DFT results

Al3Y (Fm-3m, No. 225) was studied in SevenNet-0 (machine-learned potential), where its lowest optical phonon frequency at Γ (imaginary shown as negative) equals 187.1 cm-1. Cd2GeO6Si (R3, No. 146) was studied in DFT (r2SCAN), where its lowest optical phonon frequency at Γ (imaginary shown as negative) equals 117.8 cm-1, its mean electronic dielectric constant ε∞ equals 3.990, its orientationally averaged refractive index in the long-wavelength limit equals 1.998 and its birefringence (ne − no) equals 0.048. Co2FeMnNi4 (Pmm2, No. 25) was studied in MEAM (force field), where its lowest optical phonon frequency at Γ (imaginary shown as negative) equals 137.5 cm-1. Within PET-MAD-S 1.6+D3(BJ) (machine-learned potential), F8PbSnSr2 (P4mm, No. 99) is found to have a lowest optical phonon frequency at Γ (imaginary shown as negative) of -33.97 cm-1. Within Stillinger-Weber (force field), Hg2Zn2S3Se (P3m1) is found to have a lowest optical phonon frequency at Γ (imaginary shown as negative) of 43.50 cm-1. Within DFT (PBEsol), ThAu (Cmcm) is found to have a lowest optical phonon frequency at Γ (imaginary shown as negative) of 58.41 cm-1. Bi2HgPb (P4/mmm, No. 123) was studied in PET-OMat-S (machine-learned potential), where its lowest optical phonon frequency at Γ (imaginary shown as negative) equals 34.04 cm-1. Within PET-OMAD-S (machine-learned potential), Be (P63/mmc) (+1.6% biaxial strain in the (0001) plane) is found to have a lowest optical phonon frequency at Γ (imaginary shown as negative) of 465.5 cm-1. CdO2Zn (P3m1, No. 156) (on the lattice of MgZnO2) was studied in MACE-MPA-0 (machine-learned potential), where its lowest optical phonon frequency at Γ (imaginary shown as negative) equals 35.74 cm-1. Ca2O6PSb (Fm-3m, No. 225) was studied in MACE-MPA-0 (machine-learned potential), where its lowest optical phonon frequency at Γ (imaginary shown as negative) equals -211.9 cm-1. GeSi3W2 (Cmmm, No. 65) (-3% uniaxial strain along [100]) was studied in DFT (PBEsol), where its lowest optical phonon frequency at Γ (imaginary shown as negative) equals 117.2 cm-1. Within PBEsol+D4, AuTe2Tl (I-4m2, No. 119) (-2.25% biaxial strain in the (001) plane) is found to have a lowest optical phonon frequency at Γ (imaginary shown as negative) of 43.42 cm-1. Within GFN1-xTB (tight binding), MoSSe (P-3m1, No. 164) (-3% biaxial strain in the (0001) plane) (remark: doubtful: it relaxed to a cell whose proportions differ from the given one's by over 8%) is found to have a lowest optical phonon frequency at Γ (imaginary shown as negative) of 21.09 cm-1. Within DFT (LDA), AsCl4Cu (C2/m, No. 12) is found to have a lowest optical phonon frequency at Γ (imaginary shown as negative) of -58.42 cm-1. Within MACE-MPA-0 (machine-learned potential), CdCuCl4 (I-4) is found to have a lowest optical phonon frequency at Γ (imaginary shown as negative) of 59.79 cm-1. Within DFT (PBE), CaO6SrZr2 (P4/mmm, No. 123) is found to have a lowest optical phonon frequency at Γ (imaginary shown as negative) of -149.4 cm-1. Within DFT (PBE), AlAsGaSb (R3m, No. 160) (-1% biaxial strain in the (0001) plane) is found to have a lowest optical phonon frequency at Γ (imaginary shown as negative) of 55.52 cm-1. Within PET-MAD-S 1.6 (machine-learned potential), F4NaSb (R-3m, No. 166) is found to have a lowest optical phonon frequency at Γ (imaginary shown as negative) of -135.1 cm-1. Within DFT (LDA), O8ScTa2Y (C2, No. 5) is found to have a lowest optical phonon frequency at Γ (imaginary shown as negative) of 120.0 cm-1. Within DFT (PBEsol), Y2ScGaN4 (P2/m) (on the lattice of Y2ScInN4) is found to have a lowest optical phonon frequency at Γ (imaginary shown as negative) of -83.23 cm-1. purple plague (AuAl2) (Fm-3m) (-0.75% uniaxial strain along [001]) was studied in DFT (PBEsol), where its lowest optical phonon frequency at Γ (imaginary shown as negative) equals 229.0 cm-1. Y3O4Cl (P4/mmm) was studied in MACE-MPA-0 (machine-learned potential), where its lowest optical phonon frequency at Γ (imaginary shown as negative) equals -91.82 cm-1. Within MACE-MPA-0 (machine-learned potential), Mg6O5S (P2/m, No. 10) is found to have a lowest optical phonon frequency at Γ (imaginary shown as negative) of 105.5 cm-1. Within r2SCAN+rVV10, In3GaSe3S (P3m1) (at 8 GPa) is found to have a lowest optical phonon frequency at Γ (imaginary shown as negative) of 35.02 cm-1.